DFT results

HSE12 predicts that zinc gallium lead nitride (ZnGa₂PbN₄) [Pmm2] has a computed band gap of 0.8 eV. r2SCAN predicts that W2Rh2CuAl3 [P4mm] has a computed band gap of 0.0 eV. SCAN+rVV10 gives Ca₃SSe₂ [Immm] a computed band gap of 2.5 eV. DD-RSH-CAM predicts that Mg₂Zn₃CdS₂Se₄ [P1] (-4.5% (100) biaxial strain) has a computed band gap of 3.4 eV. HSE06 predicts that NbAl intermetallic [C2/m] has a computed band gap of 0.0 eV. HSE06 predicts that ordered Sn₀.₅Si₀.₅HfO₄ [P2/m] (using the SnGe₂SiO₈ cell parameters) has a computed band gap of 4.9 eV. HSE06 gives In₂Ga₂NSb₃ [P3m1] a computed band gap of 0.0 eV. LDA predicts that CoPdSi [F-43m] (on the lattice of IrPdSi) has a computed band gap of 0.0 eV. WC gives calcium magnesium antimonide (CaMg₂Sb₂) [P-3m1] (+2% (0001) biaxial strain) a computed band gap of 0.5 eV. HSE06 predicts that ordered MgGa₁.₅Al₀.₅O₄ [R3m] (-2.25% (0001) biaxial strain) has a computed band gap of 5.2 eV. B3LYP gives SnZrSi₂O₇ [C2] a computed band gap of 4.7 eV. HISS predicts that Sc₂CF₂ [R-3m] (+0.75% (0001) biaxial strain) has a computed band gap of 2.3 eV.